Simulation summary

PBEsol+DMFT predicts that MnFeSn (space group Pnma) has a largest screened d-shell local moment in the paramagnetic phase of 2.892 μ_B and a maximum instantaneous local moment of a d shell of 3.197 μ_B. rMS-RPBEl gives half-Heusler CoVGe a volume of 13.7 Å^3/atom. r²SCAN-L gives Rh₃MoTi₄ (space group P4/mmm) a volume of 15.1 Å^3/atom. rev-vdW-DF2 gives SnNbS₂Se₂ (space group P3̄m1) a density of electronic states g(E) within roughly 0.2 eV on either side of the Fermi level of 0.378 states/eV per atom. r2SCAN predicts that B₂AsN (space group R3m) has a volume of 9.7 Å^3/atom. DSH gives AlZn₂AgTe₄ (space group I4̄2m) a calculated bandgap of 2.30 eV. LDA predicts that ordered Co₂Ge₀.₅Si₀.₅ (space group P4/mmm) has a net spin moment of 0.16 Bohr magnetons per atom. PBEsol gives PdKCsSi₂ (space group P6̄m2) a formation enthalpy of 0.04 eV/atom.